DFT results

- hexagonal Ti(10-10) deposited on cubic SrS(100): r2SCAN+rVV10 shortest interatomic distance across the interface 2.63 angstrom, interface dipole potential step ΔV 2.16 eV
- cubic Nb(100)/cubic TbN(100): r2SCAN+rVV10 with HSE06 band edges (remark: this method failed a lab check: a barrier's change between two metals on one substrate; 4f levels left out) Schottky barrier height for electrons -0.285 eV, Schottky barrier height for holes 1.01 eV
- hexagonal MoTe2(0001)/cubic GaSb(110) stack: r2SCAN+rVV10 with HSE06 band edges valence band offset Ev(MoTe2) − Ev(GaSb) -0.507 eV, conduction band offset Ec(MoTe2) − Ec(GaSb) 0.0874 eV
- Si0.09375Ge0.90625–Zn0.6875Cd0.3125S heterointerface, pseudomorphic on Ge(110): HSE06 + spin-orbit coupling valence band offset Ev(Si0.09375Ge0.90625) − Ev(Zn0.6875Cd0.3125S) 1.99 eV, theoretical band gap Eg of Si0.09375Ge0.90625 0.749 eV, theoretical band gap Eg of Zn0.6875Cd0.3125S 2.57 eV